First-principles data

* Fr₂TlYF₆ in Fm3̄m, No. 225: DFT (r2SCAN) mean Bader charge (Fr) 0.93 e, mean Bader charge (Tl) 0.87 e, mean Bader charge (Y) 2.35 e, mean Bader charge (F) -0.85 e
* titanium(III) phosphate in C2/c, No. 15: r2SCAN+U mean Bader charge (Ti) 2.15 e, mean Bader charge (P) 3.91 e, mean Bader charge (O) -1.51 e
* Sr6Si2NF in Fm-3m: r2SCAN+rVV10 mean Bader charge (Sr) 1.31 e, mean Bader charge (Si) -2.49 e, mean Bader charge (N) -1.99 e, mean Bader charge (F) -0.92 e
* Cs2MnFe(CN)6 in Fm-3m: DFT (r2SCAN) mean Bader charge (Cs) 0.92 e, mean Bader charge (Mn) 1.60 e, mean Bader charge (Fe) 1.04 e, mean Bader charge (C) 0.81 e, mean Bader charge (N) -1.56 e
* La₃Fe₂Sn₄ in C2/m, No. 12: DFT (r2SCAN) mean Bader charge (La) 1.39 e, mean Bader charge (Fe) -0.07 e, mean Bader charge (Sn) -1.00 e
* CaAc₂IrO₆ in P2₁/c, No. 14: DFT (r2SCAN) mean Bader charge (Ca) 1.53 e, mean Bader charge (Ac) 2.27 e, mean Bader charge (Ir) 1.72 e, mean Bader charge (O) -1.30 e
* VMoB₂ in Amm2, No. 38: DFT (r2SCAN) mean Bader charge (V) 1.16 e, mean Bader charge (Mo) 0.62 e, mean Bader charge (B) -0.89 e
* BaPt2Si2 in C2/c: DFT (r2SCAN) mean Bader charge (Ba) 1.35 e, mean Bader charge (Pt) -1.75 e, mean Bader charge (Si) 1.07 e
* MgPdF₄ in Cmmm, No. 65: DFT (r2SCAN) mean Bader charge (Mg) 1.80 e, mean Bader charge (Pd) 1.34 e, mean Bader charge (F) -0.79 e
* CoNi₇ in Fm3̄m, No. 225: DFT (r2SCAN) mean Bader charge (Co) 0.21 e, mean Bader charge (Ni) -0.03 e
* VCr₂Mn in I4/mmm, No. 139: DFT (r2SCAN) mean Bader charge (V) 0.53 e, mean Bader charge (Cr) -0.06 e, mean Bader charge (Mn) -0.40 e
* Rb₆Au₂S in Pnnm, No. 58: DFT (r2SCAN) mean Bader charge (Rb) 0.60 e, mean Bader charge (Au) -1.04 e, mean Bader charge (S) -1.55 e
* barium trisulfide in P2₁2₁2, No. 18: r2SCAN+rVV10 mean Bader charge (Ba) 1.52 e, mean Bader charge (S) -0.51 e
* Ni₃Cu₂Ge₂ in R3̄m, No. 166: DFT (r2SCAN) mean Bader charge (Ni) -0.15 e, mean Bader charge (Cu) 0.11 e, mean Bader charge (Ge) 0.12 e
* Y₂CrAlC in P4/mmm, No. 123: DFT (r2SCAN) mean Bader charge (Y) 1.59 e, mean Bader charge (Cr) 0.32 e, mean Bader charge (Al) -1.47 e, mean Bader charge (C) -2.03 e
* FeNi2RhN in P4/mmm: DFT (r2SCAN) mean Bader charge (Fe) 0.93 e, mean Bader charge (Ni) 0.44 e, mean Bader charge (Rh) -0.48 e, mean Bader charge (N) -1.33 e